Simulation summary

Ag3In2Sn (P4/mmm)
functional: PBEsol
frequency of the lowest Γ-point optical mode (negative values denote imaginary frequencies): 22.46 cm^-1

Rb5CuSe3 (P-62m), +2% (11-20) biaxial strain
functional: r2SCAN
frequency of the lowest Γ-point optical mode (negative values denote imaginary frequencies): 19.52 cm^-1

Zn2PBr (P-6m2)
functional: PBEsol
frequency of the lowest Γ-point optical mode (negative values denote imaginary frequencies): -121.1 cm^-1

Zr3N4 (I-43d)
functional: PBEsol
frequency of the lowest Γ-point optical mode (negative values denote imaginary frequencies): 59.60 cm^-1
mean clamped-ion dielectric constant: 7.373
isotropically averaged refractive index n(λ → ∞): 2.715
linear birefringence (e-ray index minus o-ray index): 0.000
measured: Zr3N4 (phase not stated): refractive index = 3.2

Rb2TaCl6 (Fm-3m)
functional: PET-OMat-S (machine-learned potential)
frequency of the lowest Γ-point optical mode (negative values denote imaginary frequencies): 24.85 cm^-1

2H-PbI2
functional: rev-vdW-DF2
frequency of the lowest Γ-point optical mode (negative values denote imaginary frequencies): 59.95 cm^-1

ordered Zr0.5Ti0.5NI (Pmm2)
functional: LDA
frequency of the lowest Γ-point optical mode (negative values denote imaginary frequencies): 42.28 cm^-1

CuSe (P4/nmm), +1.6% (001) biaxial strain
functional: PBE+D3(BJ)
frequency of the lowest Γ-point optical mode (negative values denote imaginary frequencies): 102.8 cm^-1